Within r²SCAN, Ca2Mg4SSe5 in P-1 (remark: doubtful) is found to have an electron effective mass m* of 0.42 m0.
Within AM05, distrontium silicate in P21/m, #11 is found to have an electron effective mass m* of 0.44 m0.
Within LDA, Cd4ZnS2Se3 in Imm2, #44 is found to have an electron effective mass m* of 0.07 m0.
ZnAg2O2 in Ibam, #72 was studied in r²SCAN, where its electron effective mass m* equals 0.41 m0.
SrAg2S2 in P-3m1 was studied in PBEsol, where its electron effective mass m* equals 0.14 m0.
Within WC, Al2Ga3TlP6 in P3m1, #156 is found to have an electron effective mass m* of 0.17 m0.
GaAl2YN4 in Pm, #6 was studied in r²SCAN, where its electron effective mass m* equals 0.27 m0.
YPdP in F-43m was studied in TPSS, where its electron effective mass m* equals 0.43 m0.